First-principles data

When the gas-phase dissociative ionization e⁻ + Zr(NH2)(NMe2)2 → Zr(NH2)(NMe2)⁺ + NMe2 + 2 e⁻ is calculated with ωB97M-V//ωB97X-D3(BJ) (remark: not checked against measurements), the thermochemical threshold energy at 0 K is 9.60 eV. We ran DFT-r2SCAN on R3m-structured InGaZnO4 with 7.7×10²⁰ Ti atoms per cubic centimeter in place of 6.25% of its Zn atoms (crystal with separate Ga and Zn layers, neutral dopants in a periodic supercell, undoped r2SCAN lattice parameters, without SOC) (remark: not checked against measurements) and found that its band velocity relative to the undoped band's (corrected for the array's band folding, at the Fermi surface) is 0.94, its spectral weight kept by the unfolded band (at the Fermi surface) is 91 %, its share of the band on Ti (at the Fermi surface) is 4.4 % and its share of the band on the replaced atom before doping (at the Fermi surface) is 0.5 %. When gaseous NHEt (name: ethylaminyl radical) is calculated with ωB97M-V without VV10//ωB97X-D3(BJ), the dipole moment is 1.91 D. When the reaction Si-O + H2 → Si-H + H-O of one molecule with one Si-O bond in amorphous SiO2 network (final state, one representative site with initial d(Si–O) = 1.62 Å and ∠Si–O–Si = 139°, attacked Si neighbors 4 O, leaving O neighbors 2 Si) is calculated with r²SCAN+rVV10 (remark: a learned potential made the glass), the Bader charge of the attacked Si is 3.11 e, the Bader charge of the leaving O is -1.50 e, the Bader charge of the molecule's attacking H is -0.66 e and the Bader charge of the transferred H is 0.68 e. We ran ωB97M-V/SMD//B3LYP-D4 on the aqueous cleavage of the Si-O bond of Si(CH3)3-OSi(OH)3 (a cluster model of a silylated oxide or low-k film) by F⁻ (3 added explicit waters, c(etchant) = 1 mol/L, along the associative path) (remark: this method missed its lab check; the change with temperature is unreliable) and found that its Gibbs energy barrier at 80 °C (largest rise from the reactants or any minimum reached first) is 100.3 kJ/mol and its log10 of the Eyring rate per bond in s⁻¹ (80 °C, 1 mol/L of etchant) is -2.0. We ran DFT-HSE06 on Ir on Pd's site in free-standing monolayer PdS2 (pentagonal) (remark: such sites, shapes and spins missed their lab check) and found that its net spin moment (charge -1) is 0.0 μB, its distance from the Ir atom to its nearest neighbour, S (charge -1) is 2.26 Å and its Bader charge of the Ir atom (charge -1) is 0.24 e. We ran HSE06 on r²SCAN+rVV10 geometries on a free-standing (100) film of 6 cation layers cut from rock salt (Fm-3m) ZnO (bare) (remark: not checked against measurements; the k-mesh can miss a band edge) and found that its electron affinity (from the bulk band edge, mean of both faces) is 3.21 eV. We ran PBE0-D3(BJ)/SMD//B3LYP-D4 on the aqueous cleavage of the Si-O bond of Si(OH)3-OSiH3 (a cluster model of SiO2) by H3PO4 with H3O⁺ (3 further explicit waters, etchant at 1 mol/L, its parts already together, an alternative to the lowest path found, associative path) (remark: this method missed its lab check) and found that its Gibbs energy barrier at 25 °C (largest rise from the reactants or any minimum reached first) is 69.8 kJ/mol. When H2O/r-TiO2(110) (clean) (molecular adsorbate, areal density 0.87 nm⁻²) is calculated with RPA+rSE@PBEsol//r²SCAN+rVV10 (remark: this method missed its lab check; depends on the slab's thickness), the adsorption energy (negative if bound) is -1.21 eV. We ran RPBE on rescaled r²SCAN geometries on cubic NiSi2 [Fm-3m, No. 225] (remark: not checked against measurements) and found that its bulk ballistic conductance per area at 300 K (along [100]) is 0.569 ×10¹⁵ S/m². When the reaction Si-CH3 + H2O → Si-OH + CH4 of one molecule with one Si-CH3 bond in low-k organosilicate glass (SiCOH) with a 1:1 CH3:Si ratio (Si22C22O33H66 supercell) (typical-bond average, N = 3) is calculated with r²SCAN+rVV10 (remark: barely checked against measurements; the glass is a bond-switching model; probably about 0.2 eV too low, to judge by coupled cluster on molecules), the transition-state energy (relative to the free gas and the empty glass) is 1.78 eV and the activation barrier (from the molecule's lowest state beside the bond) is 2.12 eV. We ran ωB97M-V/SMD//B3LYP-D4 on the aqueous cleavage of the Al-O bond of [Al(OH)3-OSi(OH)3]⁻ (a cluster model of a silicate of Al) by HF with H3O⁺ (extra explicit H2O: 3, etchant: 1 mol/L, preassociated, pathway: metal binds incoming ligand first) (remark: this method missed its lab check; includes the metal's uptake of water; the metal may hold too few waters; forms with a further bridge, which can be much lower, were left out) and found that its electronic energy of the reactant complex relative to the separated reactants is -122.6 kJ/mol, its electronic energy of the first transition state relative to the separated reactants (Al-F forms) is -92.2 kJ/mol, its electronic energy of the first intermediate relative to the separated reactants (with the bond whole and a new group other than water on the metal) is -157.0 kJ/mol, its electronic energy of the second transition state relative to the separated reactants (H transfer) is -126.0 kJ/mol, its electronic energy of the second intermediate relative to the separated reactants (with the bond whole and a new group other than water on the metal) is -132.8 kJ/mol and its electronic energy of the third transition state relative to the separated reactants (Al-O breaks) is -127.6 kJ/mol. We ran PBE0-D3(BJ)/SMD//B3LYP-D4 with no outer waters on the aqueous conversion of [ZrBr(OH)3(H2O)2] (distorted octahedral, singlet) to [ZrBr(OH)3(H2O)3] (pentagonal bipyramidal, singlet) (liquid water as the balancing species) (remark: not checked against measurements) and found that its standard Gibbs energy change at 25 °C is 42.5 kJ/mol. We ran LAK + Boltzmann transport with a constant mean free path on orthorhombic Cu4Sc3Ge4 [Immm, No. 71] (r2SCAN-relaxed structure, a < b < c) (remark: not checked against measurements) and found that its transverse orbital magnetoresistance Δρ/ρ (averaged over three axes, with field times mean free path at 100 T nm) is 1.2 %, its transverse orbital magnetoresistance Δρ/ρ (averaged over three axes, with field times mean free path at 1000 T nm) is 32 %, its longitudinal orbital magnetoresistance Δρ/ρ (averaged over three axes, with field times mean free path at 100 T nm) is 0.41 % and its longitudinal orbital magnetoresistance Δρ/ρ (averaged over three axes, with field times mean free path at 1000 T nm) is 7.0 %. We ran rev-vdW-DF2 on the band of the bend of OH bonded to two Hf (the 3rd highest in wavenumber of 3 such; one mode per cell) at the reacting site after the step O-H* + MoO2Cl2 → O-MoO2Cl* + HCl on hydroxylated m-HfO2(-111) with 2.3 terminal and 2.3 bridging OH groups per nm² (A_cell = 1.3 nm²) (remark: not checked against measurements; the product may have lower forms) and found that its infrared intensity (per cell, field normal to the surface) is 9.9 km/mol. When an O atom (bonded to 4 Zn; 3.33 Å from the defect) at an O vacancy holding one H (charge -1; as H on metal; the missing O was bonded to 1 In and 3 Zn; nearest metals Zn at 1.5 Å, Zn at 1.7 Å, Zn at 1.8 Å, Zn at 2.6 Å and Zn at 2.9 Å) in amorphous In-Zn oxide (In:Zn = 1:3) is calculated with LAK on r²SCAN geometries (remark: such values missed their lab check; a learned potential made the glass; metals trap two of the electrons, and in HSE06 such forms are almost never as stable as charge +1), the quadrupole coupling C_Q of ¹⁷O is -1.66 MHz.